Formula & Space group & Case & Method & Contrast of the reflectance between polarisations at 1064 nm [points] \\
\hline
Tm5As2S4 & P2/m, monoclinic & wavelength: 1064, thickness: 10 & r²SCAN & 36 \\